DFT results

Within r2SCAN, hcp Ag (space group P63/mmc) (+6.75% shear strain between [0001] and [11-20]) (remark: without LO-TO splitting) is found to have a highest Γ-point phonon frequency of 166 cm⁻¹.
Within PBEsol, In4AlN2Sb3 (space group R3m) (on the lattice of In4AlN2As3) is found to have a calculated VBM–CBM gap of 0.00 eV.
Within rMS-RPBEl, Pt2SnS2Te4 (space group #12) (remark: doubtful: it includes the strain energy of another functional's geometry) is found to have an E_f of -0.33 eV per atom.
rhombohedral Bi (space group #166) (ε_[1-100] = +3%, uniaxial) was studied in PET-OMat-S (machine-learned potential) (remark: doubtful: it relaxed to a cell whose proportions differ from the given one's by over 8%), where its lowest zone-centre optic mode frequency (negative when imaginary) equals 69.78 cm⁻¹.
Within HISS, TlFe6Ge (space group #123) (remark: doubtful: it relaxed to a cell whose proportions differ from the given one's by over 8%) is found to have an electronic DOS in a window of about ±0.2 eV centered on the Fermi energy of 0.333 states/eV per atom, a spin polarization near EF of -32.20 % and a maximum local spin moment of 3.283 μB.
ordered Ga0.5Al0.5N (space group #160) (ε_[11-20] = -1%, uniaxial) was studied in r2SCAN, where its strain averaged over the two transverse directions equals 0.234 %.
Pd3Si2 (space group #166) was studied in PBEsol, where its lowest zone-centre optic mode frequency (negative when imaginary) equals 63.25 cm⁻¹.
Within PET-MAD-S 1.6 (machine-learned potential), In2SnBi2 (space group C2/m) (-0.5% biaxial strain in the (100) plane) (remark: doubtful: it relaxed to a cell whose proportions differ from the given one's by over 8%) is found to have an E(ε) − E(0) of 0.030 meV atom⁻¹ and an average in-plane stress (tensile positive) of 0.006 GPa.
Within GW (G₀W₀@PBE), SrSnS2 (space group R-3m) (on the lattice of SrPbS2) is found to have a calculated direct gap Eg,dir of 2.014 eV.
Pb2ZrHfO6 (space group R3m) was studied in PBEsol, where its c13 equals 85.29 GPa, its c33 equals 190.0 GPa, its c44 equals 48.60 GPa, its isotropic Poisson ratio (VRH) equals 0.310, its polycrystalline longitudinal elastic wave velocity vl equals 4.865 km s⁻¹ and its S-wave velocity of the polycrystalline material equals 2.555 km s⁻¹.
GaCuCl4 (space group #82) was studied in HSE06, where its lattice parameter a equals 5.817 Å, its c equals 10.04 Å, its density equals 2.688 g/cm^3, its average nearest-neighbour interatomic distance equals 2.223 Å and its average bond length from Ga to its 4 closest atoms equals 2.196 Å.
CsCl-type FeCo (biaxial ε∥ = +2.4%, (110) plane) was studied in HISS, where its lowest zone-centre optic mode frequency (negative when imaginary) equals 253.4 cm⁻¹.